Task: estimate the r²SCAN+rVV10 result for C16H12MnN2O4 in P-1.
Answer: average QTAIM charge of N -1.35 e, average QTAIM charge of H 0.09 e, average QTAIM charge of Mn 1.60 e, average QTAIM charge of C 0.32 e and average QTAIM charge of O -1.29 e

Task: estimate the DFT-r2SCAN result for PrPd2O4 in I41/a.
Answer: average QTAIM charge of Pr 2.26 e, average QTAIM charge of Pd 1.02 e and average QTAIM charge of O -1.08 e

Task: estimate the r²SCAN+rVV10 result for Tl3Bi2Cl9 in P321, #150.
Answer: average QTAIM charge of Tl 0.80 e, average QTAIM charge of Bi 1.73 e and average QTAIM charge of Cl -0.65 e

Task: estimate the r²SCAN+rVV10 result for Tl4GeSiS6 in P1.
Answer: average QTAIM charge of Tl 0.63 e, average QTAIM charge of Ge 1.40 e, average QTAIM charge of Si 2.67 e and average QTAIM charge of S -1.10 e